{"formula": "gas-phase oxidative addition of H₂ to Fe(CO)₄ to form FeH₂(CO)₄", "xc": "transition-state theory with Eckart tunneling on r²SCAN-D4//ωB97X-D3(BJ)", "remark": "the same calculation in ωB97M-V missed its lab check on rates; in ωB97M-V at 300 °C it's limited by collisions, so only an upper bound; needs a change of spin, so may be far slower; overstated, as the saddle lies below the reactants; may be far slower at low pressure", "log10 of the singlet-channel high-pressure limiting rate coefficient in cm³ molecule⁻¹ s⁻¹ at 100 °C": -8.8, "log10 of the singlet-channel high-pressure limiting rate coefficient in cm³ molecule⁻¹ s⁻¹ at 200 °C": -8.8, "log10 of the singlet-channel high-pressure limiting rate coefficient in cm³ molecule⁻¹ s⁻¹ at 300 °C": -8.7, "log10 of the singlet-channel high-pressure limiting rate coefficient in cm³ molecule⁻¹ s⁻¹ at 400 °C": -8.8}